{"compound": "NaSe₂Yb", "space_group": "P6₃/mmc", "method": "DFT-PBEsol", "bulk modulus [GPa]": 44}
{"compound": "AlGa₆P₆Sb", "space_group": "R3m", "method": "DFT-r2SCAN", "formation energy [eV/atom]": -0.47}
{"compound": "Ti2TaCo", "space_group": "I4/mmm", "method": "PET-OMat-S (machine-learned potential)", "elastic constant C44 [GPa]": 65.19, "Poisson's ratio (Hill average)": 0.355, "longitudinal speed of sound in a polycrystal [km/s]": 4.884, "transverse speed of sound in a polycrystal [km/s]": 2.315, "elastic Debye temperature [K]": 311.6}
{"compound": "InLaO₄Rb₂", "space_group": "P2/m", "method": "SevenNet-l3i5+D3(BJ) (machine-learned potential)", "lowest optical phonon at the zone centre (negative if imaginary) [cm⁻¹]": 63.77}